{"compound": "RbGeP", "space_group": "R3m", "method": "WC", "remark": "doubtful: it includes the strain energy of another functional's geometry", "enthalpy of formation [eV per atom]": -0.27}
{"compound": "ZrPtAl", "space_group": "P63/mmc", "method": "r2SCAN+SOC", "enthalpy of formation [eV per atom]": -1.03}
{"compound": "Nb4CSb2P", "space_group": "P-3m1", "method": "DFT (PBEsol)", "enthalpy of formation [eV per atom]": -0.51}
{"compound": "ZrTi3C4", "space_group": "I4/mmm", "method": "DFT (r2SCAN)", "enthalpy of formation [eV per atom]": -0.98}
{"compound": "Ni2InSn", "space_group": "P63/mmc", "method": "LAK", "enthalpy of formation [eV per atom]": -0.03}
{"compound": "Sr4SbAs", "space_group": "Cmcm", "method": "DFT (PBEsol)", "enthalpy of formation [eV per atom]": -0.87}
{"compound": "InAg6Al", "space_group": "P-6m2", "method": "DFT (LDA)", "remark": "doubtful: it includes the strain energy of another functional's geometry", "enthalpy of formation [eV per atom]": -0.06}
{"compound": "Ti2PdTe3Se3", "space_group": "R3", "method": "optB88-vdW", "enthalpy of formation [eV per atom]": -0.76}
{"compound": "GePb3C3Sn", "space_group": "Cm", "method": "DFT (LDA)", "enthalpy of formation [eV per atom]": 1.12}
{"compound": "ScTaP2", "space_group": "P4/mmm", "method": "DFT (PBEsol)", "enthalpy of formation [eV per atom]": -1.06}
{"compound": "AgGaS2", "space_group": "P3m1", "method": "vdW-DF3-opt1", "enthalpy of formation [eV per atom]": -0.48, "measured": "AgGaS2 (I-42d): formation enthalpy = -302.8 kJ/mol, or -0.7846 eV/atom (298 K, EMF)"}
{"compound": "Be2Ge2PBi3", "space_group": "C2", "method": "DFT (r2SCAN)", "enthalpy of formation [eV per atom]": 0.12}